crystal, space group, system, method, result
tetragonal TlMoOF₂, P4/mmm, Pmmm ordered phase, PET-OMat-S (machine-learned potential), ΔE relative to the P4/mmm configuration 0.183 meV atom⁻¹
tetragonal Al₂Ba₂O₅, P4/mmm, -, WC, me* 0.63 m_e